| crystal | space group | case | functional | remark | result | measured |
|---|---|---|---|---|---|---|
| MnPO$_4$ | Cmcm | (001)-plane biaxial strain: +2% | PBE | - | longest P–X distance (X = first-shell neighbor) 1.575 Å; out-of-plane strain ε$_⊥$ for the (001) orientation -1.445 % | - |
| B2 CoFe | Pm-3m | +1% biaxial strain in the (001) plane | SevenNet-l3i5 (machine-learned potential) | - | ΔE vs. the undeformed cell 0.213 meV per atom; direction-averaged in-plane stress σ$_{ip}$ (positive for tension) 0.370 GPa | - |
| o-HfO$_2$ | Pca2$_1$ | - | PBE0@PBE | - | calculated band gap E$_g$ 7.03 eV | HfO2 (phase not stated): band gap 5.6 eV (approximate, gate dielectric) |
| Ga$_2$MgGeN$_4$ | I-4 | - | GLLB-SC | - | harmonic average of the effective mass of holes over crystal directions 0.609 m0 | - |
| KSb2 | Fd-3m | on the lattice of KBi2 | optB88-vdW | - | calculated band gap E$_g$ 0.00 eV | - |
| SnC | P6$_3$mc | (0001)-plane biaxial strain: +3% | HSE06@PBE | - | calculated E$_g$ (direct) 1.166 eV | - |
| CSi$_3$O$_8$ | C2/m | - | PBE | - | harmonic average of the effective mass of holes over crystal directions 1.613 m0 | - |
| CuNi$_2$Co$_2$ | R3m | - | PET-OMat-S (machine-learned potential) | - | second-order elastic constant C$_{44}$ 69.12 GPa; isotropic Poisson ratio (VRH) 0.303; polycrystalline longitudinal sound velocity 5.726 km s⁻¹; transverse acoustic velocity v$_T$ in polycrystalline form 3.042 km s⁻¹; Debye temperature from elastic wave velocities 455.2 K | - |
| BiCuCs$_2$F$_6$ | P4/mmm | - | PET-MAD-S 1.6 (machine-learned potential) | - | heat of formation -2.43 eV per atom | - |
| WMoSeTe3 | - | sheet | rev-vdW-DF2 | - | calculated E$_g$ (direct) 1.146 eV | - |
| CdSnSe$_2$ | P4/mmm | +2.4% strain along [001], no Poisson relaxation | r2SCAN | doubtful: the differences between the cells may be largely numerical noise or rounding | DOS within ~0.2 eV of E$_F$ 0.177 states/eV per atom | - |
| Ga$_8$Ti | I4/mmm | - | PET-OMAD-S (machine-learned potential) | - | V/N 16.6 Å^3/atom | - |